Calculated properties

When the sodium-hydrogen pair (Na$_{\mathrm{Sn}}$–H$_{\mathrm{i}}$) in alpha-stannous oxide (charge 0, atom: Na with 4 O at 2.23 to 2.44 Å and 1 H at 2.34 Å, part of the defect) is calculated with PBEsol ΔSCF on r²SCAN geometries (remark: such values missed their lab check, which had only other elements), the Na 1s core-level shift with respect to Na_Sn in the -1 charge state is 0.29 eV.
We ran r²SCAN ΔSCF on the sodium-titanium pair (Na$_{\mathrm{Mg}}$–Ti$_{\mathrm{Mg}}$) in rocksalt magnesia (charge +1, atom: Na with 6 O at 2.18 to 2.24 Å, part of the defect) (remark: such values missed their lab check, which had only other elements) and found that its Na 1s core-level shift with respect to Na_Mg in the -1 charge state is 0.95 eV, its initial-state term of ΔE$_B$(Na 1s) (reference: Na on the Mg site, defect charge -1) is 0.97 eV and its Na 1s XPS shift due to final-state effects (referenced to sodium substituting for magnesium in the -1 charge state) is -0.02 eV.
When the sodium-hydrogen pair (Na$_{\mathrm{Sr}}$–H$_{\mathrm{i}}$) in tetragonal strontium titanium oxide (charge 0, atom: Na with 1 H at 2.21 Å, 10 O at 2.41 to 3.05 Å and 2 Ti at 3.05 to 3.07 Å, part of the defect) is calculated with r²SCAN ΔSCF (remark: such values missed their lab check, which had only other elements), the Na 1s core-level shift with respect to Na_Sr in the -1 charge state is -0.14 eV, the initial-state term of ΔE$_B$(Na 1s) (reference: Na on the Sr site, defect charge -1) is 0.03 eV and the Na 1s XPS shift due to final-state effects (referenced to sodium substituting for strontium in the -1 charge state) is -0.17 eV.